Computed values

## BeCd3Se2Te2 (Fmm2)
r²SCAN results
harmonic mean of the directional hole effective masses: 0.291 m_0
highest Gamma-point phonon wavenumber of the calculated cell: 420.6 cm-1
ΔH_mix relative to Be₂SeTe (P-4m2) and Cd₂SeTe (P-4m2): 17.46 meV per atom

## SrLaS2F (P4/nmm)
vdW-DF-cx results
remark: doubtful: the gap is so narrow that the bands may be inverted
harmonic mean of the directional hole effective masses: 1.188 m_0

## Mg4ZrSnO8 (P2/m)
LDA results
harmonic mean of the directional hole effective masses: 2.328 m_0

## KCdF2Br (P4/mmm)
PBEsol results
harmonic mean of the directional hole effective masses: 0.636 m_0

## RbRhS2 (P-3m1)
r2SCAN+D3(BJ)-ATM results
harmonic mean of the directional hole effective masses: 1.282 m_0

## orthorhombic MgCd₂Zn₂Te₅ (Imm2, No. 44)
PBEsol results
harmonic mean of the directional hole effective masses: 0.212 m_0
G_VRH: 16.32 GPa
Young's modulus E in the Hill approximation: 43.51 GPa
Poisson's ratio (Voigt–Reuss–Hill average): 0.333
longitudinal wave speed cL in a polycrystal: 3.477 km s⁻¹

## monoclinic Ca₅MgSSe₅ (Cm, No. 8)
r²SCAN results
harmonic mean of the directional hole effective masses: 0.447 m_0
highest Gamma-point phonon wavenumber of the calculated cell: 270.2 cm-1
ΔH_mix relative to Mg₆SSe₅ (C2/m) and Ca₆SSe₅ (C2/m): 20.29 meV per atom

## tetragonal CdAlInS₄ (I-4, No. 82)
TPSS results
harmonic mean of the directional hole effective masses: 0.850 m_0

## SrCaZr2N4 (P4mm)
PBEsol results
harmonic mean of the directional hole effective masses: 0.542 m_0

## monoclinic LiCu₂VS₃Se (Cm, No. 8)
HSEsol results
remark: doubtful
harmonic mean of the directional hole effective masses: 0.705 m_0

## rhombohedral RbNa₂BiBr₆ (R3, No. 146)
TASK results
harmonic mean of the directional hole effective masses: 3.934 m_0

## monoclinic HfSn₂S₅Se (Cm, No. 8)
MS1 results
remark: doubtful
harmonic mean of the directional hole effective masses: 0.405 m_0

## InAl2P2Sb (I-4m2)
PBEsol results
harmonic mean of the directional hole effective masses: 0.207 m_0
G_VRH: 34.81 GPa
Young's modulus E in the Hill approximation: 89.07 GPa
C11: 121.8 GPa
C12: 28.96 GPa

## Ge3S2BrCl (Cm)
LDA results
harmonic mean of the directional hole effective masses: 0.233 m_0

## triclinic Cs₂RbBi₃Te₂SSe₃ (P1, No. 1)
r2SCAN+D3(BJ)-ATM results
remark: doubtful
harmonic mean of the directional hole effective masses: 0.861 m_0

## tetragonal HfTiN₂O (I4mm, No. 107)
PBEsol results
remark: doubtful
harmonic mean of the directional hole effective masses: 0.531 m_0

## LiCd2GaTe4 (I-42m)
PBEsol results
harmonic mean of the directional hole effective masses: 0.265 m_0
G_VRH: 13.41 GPa
Young's modulus E in the Hill approximation: 35.61 GPa
C11: 45.96 GPa
C12: 27.02 GPa

## monoclinic SrGeAs₂O₈ (C2/m, No. 12)
r²SCAN results
remark: doubtful
harmonic mean of the directional hole effective masses: 2.014 m_0

## monoclinic BaSrHfS₄ (P2₁/m, No. 11)
EV93 results
remark: doubtful
harmonic mean of the directional hole effective masses: 1.630 m_0

## triclinic ZnGa₂SeSTe₂ (P1, No. 1)
PBEsol+U results
harmonic mean of the directional hole effective masses: 0.259 m_0

## monoclinic BeZnS₂ (Cm, No. 8)
r2SCAN+D3(BJ)-ATM results
harmonic mean of the directional hole effective masses: 0.500 m_0

## tetragonal Pb₄ZnS₃Se₂ (I4mm, No. 107)
TASK results
harmonic mean of the directional hole effective masses: 0.672 m_0

## hexagonal MgZn₂Se₃ (P6₃mc, No. 186)
BLYP+SOC results
harmonic mean of the directional hole effective masses: 0.309 m_0

## Ba2SCl2 (P-3m1)
rVV10 results
remark: doubtful
harmonic mean of the directional hole effective masses: 3.240 m_0